Computed values

LDA run on AlBNP (No. 26), neutral vacant aluminum site (Va_{Al}), 64 atoms per supercell (remark: doubtful) finished: net spin moment of the cell = 0.000 μB, largest spin moment on one atom = 0.000 μB
r²SCAN run on LiF2H (P63/mmc), neutral Li vacancy, 32-atom cell finished: net spin moment of the cell = 1 μB, largest spin moment on one atom = 0.134 μB